Computed values

r2SCAN gives a V_N–2H complex near the interface of Si3N4 on the polar GaN faces (1.5 Å inside the a-Si3N4 layer, measured from interface 1 with the Ga-face (0001) of GaN) (remark: one site in one model; the defect moves or rebonds away from this site; not checked against measurements) a passivation reaction energy relative to H2 molecules, with the Fermi level at GaN midgap (negative if exothermic) of -1.19 eV.

HISS gives a Si vacancy with added 3 H near the interface of HfSiO4 on Si(001) (3.1 Å into the Si from interface 1, the upper (001) face of Si against HfSiO4) (remark: one site in one model; includes a wider rearrangement of the stack; the defect moves or rebonds away from this site; not checked against measurements) a ΔE_rxn for passivation (ref. molecular H2, E_F at Si midgap, neg. = exothermic) of -0.96 eV.

HISS gives a V_O–H complex near the SiO2/polar GaN interface (2.5 Å inside the a-SiO2 layer, measured from interface 1 with the Ga-face (0001) of GaN) (remark: one site in one model; the defect moves or rebonds away from this site; the passivant doesn't stay bonded at the defect; not checked against measurements) a passivation reaction energy relative to H2 molecules, with the Fermi level at GaN midgap (negative if exothermic) of -0.90 eV.

HSE06 predicts that a Si vacancy with added 3 H near the interface of nitrided SiO2 on 4H-SiC(11-20) (2.2 Å into the 4H-SiC from interface 1) (remark: one site in one model; the defect moves or rebonds away from this site; includes a wider rearrangement of the stack; not checked against measurements) has a defect passivation energy (products minus reactants) for a molecular H2 reservoir, with E_F midway between the VBM and CBM of 4H-SiC of -4.86 eV.

HISS gives an O dangling bond (back-bonded to two Hf atoms) with added H near the amorphous HfO2/monolayer MoS2 interface (1.2 Å deep in a-HfO2, measured from interface 1) (remark: one site in one model; a lower structure may be missing; not checked against measurements) an E_pass with H2 molecules, E_F at midgap of monolayer MoS2, negative means exothermic of -2.17 eV.

r2SCAN predicts that missing O atom with H added, near the boundary of amorphous ZrO2 on amorphous Al2O3 (1.9 Å deep in a-Al2O3, measured from interface 1) (remark: one site in one model; a lower structure may be missing; the passivant doesn't stay bonded at the defect; includes a wider rearrangement of the stack; not checked against measurements) has an energy change on passivation, atoms exchanged with H2 molecules, Fermi level at midgap of amorphous ZrO2 (negative if exothermic) of -0.04 eV.

HISS gives missing O atom with H added, near the boundary of amorphous HfO2 on amorphous In2O3 (5.4 Å deep in a-HfO2, measured from interface 1) (remark: one site in one model; the defect moves or rebonds away from this site; a lower structure may be missing; the passivant doesn't stay bonded at the defect; includes a wider rearrangement of the stack; not checked against measurements) an energy change on passivation, atoms exchanged with H2 molecules, Fermi level at midgap of amorphous In2O3 (negative if exothermic) of -2.12 eV.

HISS gives carbon on the oxygen site with added hydrogen near the interface of a-Al2O3 on a-InGaZn4O7 (6.6 Å deep in a-InGaZn4O7, measured from interface 1) (remark: one site in one model; a nearby site is lower; a lower state of another sort isn't counted; includes a wider rearrangement of the stack; an unsure charge correction; the passivant doesn't stay bonded at the defect; its depth differs with its charge; not checked against measurements) an energy change on passivation, atoms exchanged with H2 molecules, Fermi level at midgap of amorphous InGaZn4O7 (negative if exothermic) of -1.57 eV.